DFT-PBE run on ordered GaP0.25As0.5Sb0.25 [Pmm2, orthorhombic] (remark: doubtful) finished: shear modulus (Hill average) = 37.82 GPa, Young's modulus (Hill average) = 92.41 GPa, Poisson's ratio (Hill average) = 0.222, Vickers hardness (empirical estimate) = 5.711 GPa, longitudinal speed of sound in a polycrystal = 4.626 km/s, transverse speed of sound in a polycrystal = 2.767 km/s
MACE-MPA-0+D3(BJ) (machine-learned potential) run on KLaO6Zr2 [Pmm2, orthorhombic] finished: shear modulus (Hill average) = 68.89 GPa, Young's modulus (Hill average) = 177.9 GPa, Poisson's ratio (Hill average) = 0.292, longitudinal speed of sound in a polycrystal = 6.685 km/s, transverse speed of sound in a polycrystal = 3.626 km/s, elastic Debye temperature = 494.4 K
PET-OMat-S (machine-learned potential) run on FeMnNi5Pt [Immm, orthorhombic] finished: shear modulus (Hill average) = 92.26 GPa, Young's modulus (Hill average) = 236.2 GPa, highest zone-centre vibration of the computed cell = 272.5 cm⁻¹, energy relative to the Amm2 order = 0.064 meV/atom, Poisson's ratio (Hill average) = 0.280, longitudinal speed of sound in a polycrystal = 5.368 km/s
rev-vdW-DF2 run on ClIn [Cmcm, orthorhombic] finished: shear modulus (Hill average) = 7.25 GPa, Young's modulus (Hill average) = 19.04 GPa, Poisson's ratio (Hill average) = 0.314, longitudinal speed of sound in a polycrystal = 2.514 km/s, transverse speed of sound in a polycrystal = 1.309 km/s
EAM (force field) run on Fe2Co3Pt7Cu2 [P4mm] finished: shear modulus (Hill average) = 59.83 GPa, Young's modulus (Hill average) = 164.4 GPa, elastic constant C11 = 318.6 GPa, elastic constant C12 = 149.0 GPa, elastic constant C13 = 195.8 GPa, elastic constant C33 = 237.4 GPa
SevenNet-0 (machine-learned potential) run on MnO4V [Cmmm, orthorhombic] finished: shear modulus (Hill average) = 57.49 GPa, Young's modulus (Hill average) = 153.0 GPa
PET-OMat-S (machine-learned potential) run on MnS2Zn [P-3m1, trigonal] (remark: not the ground state) finished: shear modulus (Hill average) = 15.20 GPa, Young's modulus (Hill average) = 42.81 GPa, elastic constant C11 = 119.2 GPa, elastic constant C12 = 65.55 GPa, elastic constant C13 = 46.14 GPa, elastic constant C33 = 144.1 GPa
PET-OMAD-S (machine-learned potential) run on Ge7Pb5 [P3, trigonal] finished: shear modulus (Hill average) = 16.79 GPa, Young's modulus (Hill average) = 44.53 GPa, elastic constant C11 = 63.35 GPa, elastic constant C12 = 33.01 GPa, elastic constant C13 = 28.25 GPa, elastic constant C33 = 78.70 GPa
MACE-MPA-0 (machine-learned potential) run on Mn2MoO7Sn [Cm, monoclinic] (remark: doubtful: it relaxed to a cell whose proportions differ from the given one's by over 8%) finished: shear modulus (Hill average) = 28.63 GPa, Young's modulus (Hill average) = 77.19 GPa, Poisson's ratio (Hill average) = 0.348, longitudinal speed of sound in a polycrystal = 5.274 km/s, transverse speed of sound in a polycrystal = 2.546 km/s, elastic Debye temperature = 346.1 K
PET-OMat-S (machine-learned potential) run on Cd3S5SeZn3 [P3m1, trigonal] finished: shear modulus (Hill average) = 22.61 GPa, Young's modulus (Hill average) = 59.91 GPa, elastic constant C11 = 85.99 GPa, elastic constant C12 = 43.03 GPa, elastic constant C13 = 37.26 GPa, elastic constant C33 = 106.9 GPa
DFT-PBE run on ordered InSb0.25As0.75 [P-43m, cubic] (remark: doubtful) finished: shear modulus (Hill average) = 17.31 GPa, Young's modulus (Hill average) = 46.15 GPa, elastic constant C11 = 62.76 GPa, elastic constant C12 = 37.72 GPa, elastic constant C44 = 21.51 GPa, Poisson's ratio (Hill average) = 0.333
PBE+D3(BJ) run on 1T-SnSe2 [P-3m1] finished: shear modulus (Hill average) = 19.57 GPa, Young's modulus (Hill average) = 49.31 GPa, elastic constant C11 = 102.7 GPa, elastic constant C12 = 28.34 GPa, elastic constant C13 = 17.87 GPa